Computed values

compound, space group, case, theory, remark, result
orthorhombic Pt3ZnSb2, "Cmcm, no. 63", -, vdW-DF2, -, density of states within about 0.4 eV of the Fermi level 0.471 states/eV per atom
MgO2, Pa-3, "(110) surface, 6.8 Å film", HISS, -, ionization energy 6.99 eV
tetragonal KNaMoO2F4(100), "P4/nmm, no. 129", film thickness 12.0 Å, BLYP, "doubtful: the cells may differ in a second way, such as a distortion that only some of them made, so their differences needn't come from the stated change", computed band gap 3.01 eV
orthorhombic Al3InSbTe3, "Immm, no. 71", -, PET-MAD-S 1.6 (machine-learned potential), -, volume 25.4 Å³/atom
monoclinic In3BAs2Sb2, "Cm, no. 8", -, DFT (r2SCAN), -, volume 27.1 Å³/atom
TaSn2S4Se2, C2/m, -, mBEEF, doubtful: it includes the strain energy of another functional's geometry, formation energy -0.51 eV/atom
monoclinic LiAuP2, "C2/m, no. 12", -, HSEsol, -, computed band gap 0.68 eV
rhombohedral LaAlS3, "R-3c, no. 167", -, DFT (LDA), -, formation energy -1.72 eV/atom